| Crystal | Symmetry | Case | Theory | r2SCAN-BTE orientationally averaged lattice thermal conductivity at 300 K in the isotopically pure limit [W/mK] | Proportion of heat-carrying phonon scattering due to four-phonon interactions in an r2SCAN BTE calculation at 300 K [%] | Mean free path above which phonons carry half of the heat at 300 K (Boltzmann transport, r²SCAN) [nm] |
|---|---|---|---|---|---|---|
| Cu₂CdP₈ | P2₁/c, #14 | temperature: 300 | r2SCAN+rVV10 | 0.90 | 20.6 | 3.8 |